First-principles data

Q: What does HSE06 on r2SCAN geometries give for a Zn atom (bonded to 3 O; 2.54 Å from the defect) at interstitial H (charge -1; as a hydroxyl; nearest metals Zn at 2.4 Å, In at 2.5 Å, Zn at 2.5 Å, Zn at 2.9 Å and Ga at 3.1 Å) in low-density amorphous InGaZnO4 (4.75 g/cm³) (remark: such values missed their lab check; a learned potential made the glass; metals trap two of the electrons, and in HSE06 such forms are almost never as stable as charge +1)?
A: The ⁶⁷Zn C_Q is -53.1 MHz.